DFT results

r2SCAN meta-GGA run on Zn2GeS4 (I-4) finished: formation energy = -0.71 eV per atom
r2SCAN meta-GGA run on AgZn2InTe4 (I-42m) finished: lattice thermal conductivity in its best direction at 300 K by the Boltzmann equation in r2SCAN = 3.85 W/(m K), share of the lattice thermal conductivity in r2SCAN at 300 K that is left in grains of 50 nm = 40.9 %